Calculated properties

| Formula | Symmetry | System | Functional | Remark | Result | experimental value |
|---|---|---|---|---|---|---|
| ordered In0.75Ga0.25P0.25Sb0.75 | Pm | - | PET-OMat-S (machine-learned potential) | - | enthalpy of formation -0.1 eV atom⁻¹ | - |
| YAgIn5 | P4/mmm | - | PET-OMAD-S (machine-learned potential) | - | enthalpy of formation -0.3 eV atom⁻¹ | - |
| MoNi2 | Fd-3m | - | r2SCAN meta-GGA | doubtful: two programs disagree under PBEsol | direction-averaged Drude plasma frequency 1.718 eV; direction-averaged ρλ 23.96 10⁻¹⁶ Ω m² | - |
| Mg2Y2LuIn | P-3m1 | +0.75% isotropic strain within the (0001) plane | HSE06 hybrid DFT | - | lowest optical-branch frequency at the BZ center (negative for an imaginary mode) 77.42 cm^-1 | - |
| Fe3PbSn2 | P6/mmm | - | optPBE-vdW | not the ground state | DOS within ~0.2 eV of E_F 0.774 states/eV per atom; spin polarisation near the Fermi level -17.06 %; largest on-site spin moment 2.125 μ_B | - |
| Mg2Cd3HgS6 | P3m1 | - | PET-OMat-S (machine-learned potential) | - | lowest optical-branch frequency at the BZ center (negative for an imaginary mode) 22.20 cm^-1; orientation-averaged phonon thermal conductivity at 300 K 4.279 W/m-K; κ_ph(300 K) perpendicular to the c axis 5.374 W/m-K; lattice thermal conductivity in the c direction at 300 K 2.089 W/m-K; directionally averaged lattice thermal conductivity at 300 K without isotope scattering 4.399 W/m-K | - |
| V3Se | Pm-3n | - | HSE03 | - | theoretical energy band gap 0.0 eV | - |
| wolframite nickel tungstate | - | - | r2SCAN meta-GGA | not the ground state | enthalpy of formation -2.0 eV atom⁻¹ | formation enthalpy -1128.4 kJ/mol, or -1.9492 eV/atom (298 K) |
| Sc6NiPd2Zn3 | Cmmm | - | PET-OMat-S (machine-learned potential) | - | polycrystalline shear wave velocity 2.678 km s⁻¹; Debye temperature from elastic constants 338.9 K | - |
| ZrOsIrAl | F-43m | in the TiOsIrAl lattice | DFT (PBEsol) | - | theoretical minimum vertical band gap 0.374 eV | - |
| Cs2GeP2 | Ibam | -3.6% isotropic strain within the (100) plane | HSE06 hybrid DFT | without LO-TO splitting | highest-frequency Γ mode without LO–TO splitting 382 cm^-1 | - |
| rock-salt titanium carbide | - | uniaxial strain ∥ [110]: +1% | TPSS | - | DOS within ~0.2 eV of E_F 0.148 states/eV per atom; elastic strain energy 1.002 meV per atom; axial stress under uniaxial loading (tensile positive) 4.208 GPa | - |